First-principles data

crystal; symmetry; system; method; remark; result; measured
rock-salt magnesia; -; +2.4% biaxial strain in the (110) plane; DD-r²SCANH; -; calculated smallest direct gap 7.906 eV; unstrained MgO (Fm-3m): band gap 7.8 eV (direct)
monoclinic SrSb2O4; No. 12; -; HISS+SOC; -; calculated band gap 4.34 eV; -
orthorhombic Ni5Al3 intermetallic; No. 65; +3% biaxial strain in the (010) plane; DFT (r2SCAN); without LO-TO splitting; top optical phonon 379 cm⁻¹; -
β-GaS; P63/mmc; +1.2% shear strain between [1-100] and [0001]; DSH; -; calculated smallest direct gap 3.309 eV; unstrained GaS (P63/mmc): smallest direct gap 2.83 eV (single crystal, 298 K, peak position, possibly excitonic, reflection peak)
tetragonal ordered Sn0.8Ge0.2Se; No. 79; -; DFT (PBEsol); -; bulk modulus 50 GPa; -
orthorhombic tantalum nickel boride (TaNi2B4); No. 71; -; DFT (r2SCAN); -; density of states within about 0.2 eV of the Fermi level 0.368 states/eV per atom; -
monoclinic Pb4SSe2Te; No. 10; -; PET-OMat-S (machine-learned potential); -; energy of formation -0.50 eV per atom; -
hexagonal hafnium monosulfide (HfS); No. 194; on the lattice of TiS; SCAN+rVV10; -; "density of states within about 0.2 eV of the Fermi level 0.360 states/eV per atom; mean Fermi velocity 4.997 10⁵ m/s"; -
orthorhombic Y2S2Se; No. 71; -; GLLB-SC; -; calculated band gap 3.72 eV; -
tetragonal PbGeP2; No. 122; -; hybrid DFT (HSE06); -; lowest optical phonon at the zone centre (negative if imaginary) 46.04 cm⁻¹; -
tetragonal YRu2GeSi; No. 107; -; PBEsol+DMFT; -; "largest lasting moment of a d shell in the paramagnet 0.051 μB; largest instantaneous moment of a d shell 1.436 μB; mass enhancement of the quasiparticles 1.086"; -
rhombohedral rubidium sodium lithium arsenide (RbNaLiAs); No. 160; -; DFT (PBEsol); -; volume 29.8 Å³ per atom; -
trigonal InGa3P3Sb; No. 156; at 2 GPa; DFT (PBEsol); -; calculated band gap 0.00 eV; -
cubic CaLaInSn intermetallic; No. 216; -; LAK; -; calculated band gap 0.00 eV; -
CoBiS; Pmn21; -; DFT (LDA); -; lowest optical phonon at the zone centre (negative if imaginary) 89.54 cm⁻¹; -
hexagonal RhAl5 intermetallic; No. 189; -; DFT (r2SCAN); -; calculated band gap 0.00 eV; -